Calculated properties

| compound | symmetry | case | method | remark | result |
|---|---|---|---|---|---|
| In2Al3As3Sb2 | Imm2 | +1.5% biaxial strain in the (001) plane | DFT (PBEsol) | - | volume 28 Å³ per atom |
| tetragonal barium tungstate | - | +4.5% shear strain between [001] and [110] | HSE06 hybrid DFT | - | mean distance to the nearest neighbour 1.936 Å; shortest distance from W to its first shell of neighbours 1.782 Å; longest distance from W to its first shell of neighbours 1.785 Å |
| Ba5Al6 | P-6m2 | - | TPSS | - | theoretical band gap 0.0 eV |
| Zn3SSeTe | Imm2 | - | r2SCAN meta-GGA | - | lattice constant a 4.061 Å; lattice constant b 4.062 Å; lattice constant c 17.05 Å; density 5.134 g/cm³; mean distance to the nearest neighbour 2.445 Å; shortest distance from Se to its first shell of neighbours 2.461 Å |
| Cs2TcF6 | P-3m1 | +2.25% shear strain between [1-100] and [0001] | r2SCAN-L | doubtful: the average over energy may be far from the value at the Fermi level itself, and can even change the other way | density of states within about 0.2 eV of the Fermi level 1.829 states/eV per atom |
| CsRb3Cu2Sn2 | Pm | -0.5% biaxial strain in the (010) plane | r2SCAN meta-GGA | - | volume 39 Å³ per atom |
| Cs2NaLi2Br5 | P1 | +3% uniaxial strain along [100] | HSE06 hybrid DFT | - | theoretical band gap 5.4 eV |
| ScHfAu4Si2 | Amm2 | on the lattice of ScHfPt4Si2 | DFT (PBEsol) | - | theoretical band gap 0.0 eV |
| H6SeSBr2 | R3m | +1% biaxial strain in the (0001) plane, other dimensions held | HSE06+D3 | - | theoretical smallest direct gap 5.542 eV; hole mass (harmonic mean over directions) 0.868 m_e |
| Li3AgY4Se8 | P-3m1 | - | r2SCAN meta-GGA | - | shear modulus (Hill average) 23.79 GPa; Young's modulus (Hill average) 61.02 GPa; elastic constant C11 102.1 GPa; elastic constant C12 33.06 GPa; elastic constant C13 17.33 GPa |
| Mg2Cd3S2Te3 | R3m | - | MACE-MPA-0 (machine-learned potential) | - | lowest optical phonon at the zone centre (negative if imaginary) 21.42 cm⁻¹ |
| CaAgAuSiTe3Se | P1 | - | HSE06 hybrid DFT | - | density 5.638 g/cm³; mean distance to the nearest neighbour 2.522 Å; lattice constant a 6.607 Å; lattice constant b 6.949 Å; lattice constant c 7.059 Å; mean distance from the Ca site to its first shell of neighbours 2.877 Å |